Compound	Space group	Case	Functional	Remark	Result
In2GaSbAs2	P3m1, trigonal	neutral Ga on the Sb site (next to 3 Ga and 1 In), pure-element reservoirs, 36-atom supercell	r²SCAN+rVV10	doubtful: it includes the strain energy of another functional's geometry	E_form 1.37 eV
ordered InAl0.5Ga0.5ZnO4	R3m, rhombohedral	-	PBE+D3	-	direction-averaged hole mass mh (harmonic mean) 1.616 m₀
NaBiTi2O6	C2/m	-	GGA-PBE	-	lattice parameter along the a axis 10.91 Å; b-axis length 5.457 Å; unit cell dimension c 5.697 Å
Y2AlSi2 (yttrium aluminum silicide)	Immm, orthorhombic	(100) slab, d_slab = 12.2 Å	revPBE	-	density of states N(E) averaged over approximately EF ± 0.2 eV 0.597 states/eV per atom